DFT results

## a-In-Ga-Zn-O (In:Ga:Zn = 2:3:1) containing an O_i defect, site that forms a peroxide in charge state 0, with O–Ga bond lengths of 1.93 and 1.96 Å for one O and 2.00 and 2.07 Å for the other, E_F at the CBM, referenced to ½O₂
HISS results
remark: a learned potential made the glass; not checked against measurements, and a related check on crystals missed; one site in one model
E^f (q = 0): 1.02 eV